Simulation summary

Sc2 Ti1 Zn3 [P4/mmm, tetragonal]; SOGGA (remark: doubtful: it includes the strain energy of another functional's geometry); enthalpy of formation -0.3 eV atom⁻¹
Ca1 Pt1 Si1 [P2_13, cubic]; SevenNet-l3i5 (machine-learned potential); enthalpy of formation -1.0 eV atom⁻¹
Rb2MgZn2Se4 [C2/m]; HSE06; enthalpy of formation -1.2 eV atom⁻¹
B1 C1 Co1 La1 [P4/nmm, tetragonal]; r2SCAN (remark: doubtful: it includes the strain energy of another functional's geometry); enthalpy of formation -0.2 eV atom⁻¹
Al4 Ir8 Mo2 Nb1 W1 [I4/mmm, tetragonal]; PET-MAD-S 1.6 (machine-learned potential); enthalpy of formation -0.7 eV atom⁻¹
Hg1 Mg1 Se3 Te1 Zn2 [P1, triclinic]; PBEsol; enthalpy of formation -0.6 eV atom⁻¹
Ag8 Cu1 [P-1, triclinic]; PBEsol; enthalpy of formation 0.0 eV atom⁻¹
Ru3 Sc1 Ti2 [P4/mmm, tetragonal]; HSE06 (remark: doubtful: it includes the strain energy of another functional's geometry); enthalpy of formation -0.9 eV atom⁻¹
Pt8 Si1 [I4/mmm, tetragonal]; r2SCAN; enthalpy of formation -0.2 eV atom⁻¹
CaPdNiP2 [I-4m2]; HSE06 (remark: doubtful: it includes the strain energy of another functional's geometry); enthalpy of formation -0.9 eV atom⁻¹
Bi3 In1 Se8 Sn2 [C2/m, monoclinic]; PBEsol; enthalpy of formation -0.4 eV atom⁻¹
Ta1 Te5 [Cmcm, orthorhombic]; HSE06+D3(BJ) (remark: doubtful: it includes the strain energy of another functional's geometry); enthalpy of formation -0.2 eV atom⁻¹